- tetragonal rutile SnO2, vanadium substituting for Sn, net spin moment: 1 μB for charge +2, 0 μB for charge +1: HSE06 (remark: the carrier changes its orbital on the way; such barriers missed their lab check, and real ones can be far lower) classical capture barrier from the configuration-coordinate curves (electron capture at charge +2) 0.54 eV
- NiAl (Pm-3m), I trapped at a vacancy of Al, I next to 8 Ni and 6 Al, including the vacancy's formation, I taken from I2 gas, removed Al referred to the pure element: r2SCAN+rVV10 on rescaled r2SCAN geometries (remark: not checked against measurements) solution energy (without zero-point energy) 5.04 eV, solution energy (with zero-point energy from r2SCAN) 5.06 eV
- Mn at the Ir/TaN coincidence phase boundary, (111) plane of Ir against the Ta-terminated (0001) plane of WC-type TaN, 1 solute per 1.02 nm², 16:13 surface unit cell match, twist angle 13.9°, TaN strain 2.7% and 2.7%: PBEsol (remark: the same calculation in r2SCAN missed its lab check; an idealized interface, with no sites tried inside the TaN; the conductor would break within itself first) Rice-Wang change in the work of separation per solute atom (negative if embrittling) (solute on the Ir fracture surface) 0.11 eV
- Hf diffusion along the Σ11 [1-10] symmetric tilt boundary with a (113) boundary plane in fcc Ir: r2SCAN (remark: this method missed its lab check) segregation energy from its most stable site in bulk Ir (negative if bound) -0.30 eV
- reaction Al(acac)Cl2* → Al(acac)Cl* + Cl* on Al/Cu-terminated θ-CuAl2(101), acac: acetylacetonate: r2SCAN+rVV10//rev-vdW-DF2 (remark: the same calculation in rev-vdW-DF2 missed its lab check; no saddle, as the path falls straight to the products; the top lies below the separated reactants or products) energy of the proposed path's top above the adsorbed reactant -0.07 eV, energy of the proposed path's top relative to the gas-phase reactant -1.30 eV
- CoSi2 (Fm-3m), isolated 1.13 nm thick (110) slab, 6-atomic-layer slab, ordered Cl adsorption on the top side at a coverage of 5 × 10¹⁴ atoms/cm²: PBEsol on rescaled r2SCAN geometries density of states at the Fermi level (per atom of the conductor) 0.357 states/(eV atom)
- scission of W(CH3)6* into W(CH3)5* and CH3* on Si-terminated WSi2 (112) in its tetragonal form, precovered with 3.2 N(CH3)2 per nm², slab area 1.24 × 10⁻¹⁴ cm² per cell: harmonic transition-state theory on RPBE//rev-vdW-DF2 (remark: may be too fast, as any rise to the separated fragments isn't counted; the reactant is unbound in this method, so this means little) log10 of the forward rate constant in s⁻¹ (200 °C) 5.7, log10 of the forward rate constant in s⁻¹ (300 °C) 6.9, log10 of the forward rate constant in s⁻¹ (400 °C) 7.8
- zinc-blende ZnS (F-43m), Mn migration by the interstitial mechanism, path: the lowest for long-range travel, charge +2: r2SCAN (remark: not checked against measurements) migration barrier at a hydrostatic volume change of -1.5% 0.830 eV, migration barrier at a hydrostatic volume change of +1.5% 0.805 eV, migration barrier at -2% biaxial strain in the (001) plane in the most favourable orientation 0.825 eV, migration barrier at +2% biaxial strain in the (001) plane in the most favourable orientation 0.797 eV, migration barrier at -1% strain under uniaxial stress along [110] in the most favourable orientation 0.808 eV, migration barrier at +1% strain under uniaxial stress along [110] in the most favourable orientation 0.802 eV
- a-In-Zn-O (cation ratio In:Zn = 1:1), Zn atom (neighbours O at 1.85, 1.86, 2.13 and 2.15 Å; nearest metal Zn at 2.77 Å; 2.11 Å from the defect) at an O vacancy (charge +2; the missing O was bonded to 1 In and 2 Zn; nearest metals Zn at 2.0 Å, Zn at 2.1 Å, In at 2.2 Å, Zn at 3.4 Å and Zn at 3.6 Å): LAK ΔSCF on r2SCAN geometries (remark: not checked against measurements; a learned potential made the glass; without the cell's charged background, about 0.2 eV higher per unit of positive charge) core-level Zn 2p binding-energy shift (relative to its element's mean in the defect-free film) 0.25 eV
- beta-Si3N4, Mg substituting for Si next to the H interstitial, lowest formation energy configuration for each q: HSE06 (remark: the pair may not be bound; not checked against measurements) transition level above the valence band top at a hydrostatic volume change of -1.5% (-1/-3) 4.721 eV, transition level above the valence band top at a hydrostatic volume change of +1.5% (-1/-3) 4.633 eV, transition level above the valence band top at -2% biaxial strain in the (001) plane (-1/-3) 4.806 eV, transition level above the valence band top at +2% biaxial strain in the (001) plane (-1/-3) 4.529 eV, transition level above the valence band top at -1% strain under uniaxial stress along [100] in the most favourable orientation (-1/-3) 4.687 eV, transition level above the valence band top at +1% strain under uniaxial stress along [100] in the most favourable orientation (-1/-3) 4.647 eV
- sp²-hybridized amorphous BN, reaction B-N + HCl → B-Cl + H-N of one molecule with one B-N bond, at one 1.51 Å B–N bond chosen for a low-energy product, with the attacked B bonded to 3 N and the leaving N bonded to 3 B at 105° and 135° to the bond, in the product: r2SCAN+rVV10 (remark: the glass is a bond-switching model; the molecule splits at another bond first) distance from the attacked B to the leaving N 3.31 Å, distance from the attacked B to the molecule's Cl 1.75 Å, distance from the molecule's Cl to the transferred H 4.36 Å, distance from the leaving N to the transferred H 1.01 Å
- wurtzite GaN (P63mc), Ge on Ga's site next to interstitial N, charge +1, spin 1/2, about C1 symmetry, nucleus: Ga with 4 N at 1.90 to 1.93 Å, 1.9 Å from the atom with the most spin: PBEsol on HSE06 geometries quadrupole coupling eQVzz/h of ⁶⁹Ga 23.2 MHz, net spin on the atom (in its Voronoi cell) 0.015 electrons
- Be-doped 3C-SiC (F-43m) with 6.25% of the Si sites substituted (3.0×10²¹ cm⁻³), periodic impurity array (q = 0), undoped r2SCAN latt. params., site sym. -43m, w/o SOC: HSE06 on r2SCAN geometries (remark: not checked against measurements; another form is close in energy, and other methods may prefer it; its carriers are neither clearly free nor bound; the valence band edge is ill-defined) calculated mean energy of the lowest minority-spin impurity band in the gap (above the valence band edge) 0.28 eV, calculated bottom of the lowest minority-spin impurity band in the gap (above the valence band edge) -0.04 eV, calculated top of the lowest minority-spin impurity band in the gap (above the valence band edge) 0.83 eV, filling of the lowest minority-spin impurity band in the gap 18 %, share on Be of the lowest minority-spin impurity band in the gap 12 %, share on Be's neighbors of the lowest minority-spin impurity band in the gap 43 %
- α-cristobalite SiO2(101) with 2.4 OSiMe3 and 2.4 OH per nm², surface Si atom (bonded to O and 2 C, and to O of the adsorbate; 1.2 Å below the adsorbate-free surface's top heavy atom) beside reacted COS (turned into C2H3OS (with CH3 from the slab, on Si)), coverage 0.61 per nm²: r2SCAN on r2SCAN+rVV10 geometries (remark: one of several forms of this termination; other products may be lower) Bader charge of Si (ground state) 2.98 e, Bader charge of Si (with the core hole, counting its charge) 2.52 e
- tetrakis(dimethylamino)hafnium on a pristine ZrN(100) surface, non-dissociative adsorption, θ = 0.73 nm⁻²: r2SCAN+rVV10 (remark: this method missed its lab check) adsorption energy (negative if bound) -3.47 eV
- reaction cyclo[C(C)CHCHCHCH]* → CHCHC(C)CHCH* on Si-terminated HfSi(210) (axes b < c < a): harmonic transition-state theory on optB88-vdW//rev-vdW-DF2 (remark: the same calculation in rev-vdW-DF2 missed its lab check on barriers) log10 of the forward rate constant in s⁻¹ (200 °C) -1.0, log10 of the forward rate constant in s⁻¹ (300 °C) 1.4, log10 of the forward rate constant in s⁻¹ (400 °C) 3.2, log10 of the backward rate constant in s⁻¹ (300 °C) 5.3
- an O vacancy with added F near the interface of SiO2 on relaxed Si0.25Ge0.75(001), 0.0 Å into the amorphous SiO2 from interface 1: r2SCAN (remark: one site in one model; not checked against measurements) binding energy (positive if bound) relative to interstitial F 8.6 Å into the Si0.25Ge0.75 (Fermi level at the VBM of Si0.25Ge0.75) 1.41 eV
- MoCl4 on the Si-terminated tetragonal MoSi2(112) surface at an initial I coverage of 5.6 atoms/nm², slab area 1.24 × 10⁻¹⁴ cm² per cell: r2SCAN+rVV10//rev-vdW-DF2 (remark: the same calculation in rev-vdW-DF2 missed its lab check on clean surfaces; the surface itself rearranges; the layer rearranges into a higher form than its reference, and a lower one may exist; the search may have missed a lower arrangement of the layer) adsorption energy (negative if bound) -0.63 eV
- wurtzite AlN (P63mc), Hf on Al's site next to Ti on Al's site, charge -1, spin 3/2, about C1 symmetry, nucleus: Al with 4 N at 1.80 to 1.91 Å, 3.2 Å from the atom with the most spin: DD-PBE0 on HSE06 geometries (remark: the ground state is unsure; the isotropic part lacks core polarization) isotropic ²⁷Al hyperfine coupling a 17.4 MHz, axial ²⁷Al hyperfine coupling b (A∥ = a + 2b) 1.04 MHz
- beryllium and tin co-doped AlN, hexagonal BN-like polymorph with planarity enforced, 4.17% and 4.17% of cation sites respectively, fully relaxed, single Al44Be2Sn2N48 SQS: r2SCAN+rVV10 (remark: not checked against measurements) energy relative to the wurtzite phase 245.2 meV per formula unit
- cleavage of the Ti-N bond by aqueous F⁻ in the TiF3-NHTi(OH)3 cluster model of an oxidized Ti nitride surface, 1 M etchant, 3 more waters treated explicitly, bond from the metal to the incoming group forms first: ωB97M-V/C-PCM//B3LYP-D4 (remark: this method missed its lab check; the metal has fewer neighbors than in many solids, so may react far more easily than its film; the metal may hold too few waters; ωB97M-V's barriers on metals are below measured ones; forms with a further bridge, which can be much lower, were left out) Gibbs energy barrier at 25 °C (largest rise from the reactants or any minimum reached first) 37.1 kJ/mol, log10 of the Eyring rate per bond in s⁻¹ (25 °C, 1 mol/L of etchant) 6.3
- the reaction SiH2Cl2* → SiHCl2* + H* on Si-terminated TaSi2(10-12) precovered with 7.9 CH3O per nm², 1.53 nm² cell: r2SCAN+rVV10//rev-vdW-DF2 (remark: the same calculation in rev-vdW-DF2 missed its lab check on clean surfaces' barriers; the surface itself rearranges; the layer rearranges into a lower form than its reference; an adsorbed state may be short-lived; it may split as it lands; the layer has a lower arrangement that the search missed; counts from the reactant's rearranged layer; the top may be too high, as its layer is in a higher form than the reactant's; the search may have missed a lower arrangement of the layer; may include a further rebuilding of the surface; the barrier may be too low, as DFT didn't follow the whole path) activation barrier from the adsorbed reactant 0.70 eV
- the gas-phase dissociative electron attachment e⁻ + LaEt2(NH2) → LaEt2⁻ (rearranged) + NH2: B2GP-PLYP-D3(BJ)//ωB97X-D3(BJ) (remark: not checked against measurements) thermochemical threshold energy at 0 K 3.46 eV
- metal-ferroelectric-metal stack of (111)-oriented Pca2_1 Hf0.5Zr0.5O2 and Rh(111) electrodes at zero bias, 6 cation planes thick, ordered alloy, fcc Rh strained to fit the film, abrupt single-domain model, polarization counted from cubic fluorite, polarized from bottom to top, with one O vacancy just under cation plane 2 from the bottom (by its place in the cubic fluorite), on a site that is threefold in the bulk, one per 45 Å², neutral cell: r2SCAN+rVV10 (remark: not checked against measurements; includes a local reversal of the film's polarization; the defect may be spread over several sites; includes a slide or shear of the stack) vacancy formation energy (relative to O2 at 0 K, uncorrected) 4.70 eV
- corundum (Al2O3), Ge substituting for Al next to a missing O atom, net spin moment: 1 μB for charge +2, 0 μB for charge +1: r2SCAN (remark: one charge is never the lowest (negative U); this method missed its lab check) transition level above valence band (+2/+1) 1.46 eV, transition level below conduction band (+2/+1) 5.69 eV
- HfO2 + 12.5 at.% Pr (cation basis), orthorhombic Pbca, antipolar, with 3.12% of O sites empty to balance the dopant charge, fully relaxed, single Hf28Pr4O62 SQS: r2SCAN (remark: not checked against measurements; 4f levels left out) calculated band gap (counting any defect levels) 4.5 eV
- gaseous GaMe(OEt), name: ethoxo(methyl)gallium: binary-encounter-Bethe (BEB) theory on G0W0 levels//ωB97X-D3(BJ) (remark: not checked against measurements) total electron-impact ionization cross section at 8 eV 0.0401 Å², total electron-impact ionization cross section at 10 eV 0.289 Å², total electron-impact ionization cross section at 12 eV 0.851 Å², total electron-impact ionization cross section at 15 eV 2.24 Å², total electron-impact ionization cross section at 20 eV 5.38 Å², total electron-impact ionization cross section at 30 eV 9.81 Å²
- amorphous HfO2 on amorphous InGaZn4O7, O atom (bonded to 3 Zn at 1.98 to 2.08 Å and 1 In at 2.15 Å; 2.9 Å from the defect's centre; 5.7 Å into the amorphous InGaZn4O7 from the interface) at an O vacancy (charge 0; 5.5 Å into the amorphous InGaZn4O7 from the interface) in a stack: r2SCAN ΔSCF on HSE06 geometries (remark: atoms' shifts narrowly missed their lab check; one small model of the interface) core-level O 1s binding-energy shift (relative to the mean line inside the amorphous InGaZn4O7 without the defect) -0.27 eV
- amorphous-phase TiSi2O6, one Cl2 molecule, site of lowest insertion energy in one supercell, nearest atom of the unperturbed glass 2.89 Å from its center, tightest contact Cl–O 2.83 Å: rev-vdW-DF2 on r2SCAN+rVV10 geometries (remark: not checked against measurements; a learned potential made the glass; for the intact gas, which may also react with the glass) solution energy (from the free gas, negative if bound) -0.51 eV
- clean NiSi(010) (Pnma setting, b the shortest axis), C atom (bonded to H and 2 C, and to Si of the surface) of intact adsorbed pyrrole, θ = 0.89 nm⁻²: r2SCAN ΔSCF on r2SCAN+rVV10 geometries (remark: not checked against measurements; the thin slab distorts; the surface is metastable, as it has a lower form) core-level C 1s binding-energy shift (relative to C bonded to H and 2 C in gaseous pyrrole, after adding the adsorbate-free surface's work function) -0.65 eV, initial-state part of the C 1s shift (relative to C bonded to H and 2 C in gaseous pyrrole, after adding the adsorbate-free surface's work function) 2.18 eV, final-state (screening) part of the C 1s shift (relative to C bonded to H and 2 C in gaseous pyrrole, after adding the adsorbate-free surface's work function) -2.83 eV
- a-In-Ga-O (cation ratio In:Ga = 1:2), O atom (bonded to 1 In and 2 Ga; 3.28 Å from the defect) at an O vacancy holding two H (charge 0; as two H on metals; the missing O was bonded to 3 Ga; nearest metals Ga at 1.9 Å, Ga at 2.3 Å, Ga at 2.7 Å, Ga at 3.0 Å and Ga at 3.3 Å): r2SCAN (remark: not checked against measurements; a learned potential made the glass; includes a lasting rearrangement of the glass; with the core hole its sign may differ) initial-state O 1s binding-energy shift (relative to its element's mean in the defect-free film) -0.47 eV, initial-state O 1s binding-energy shift (relative to the same atom without the defect) -0.14 eV
- c-BAs, antisite As on the B sublattice next to the H interstitial, charge 0, C3v symmetry, local vibrational mode: the highest of 2, mainly a stretch of As-H: HSE06 at r2SCAN's lattice harmonic wavenumber (64-site cell, one k-point) 1843 cm-1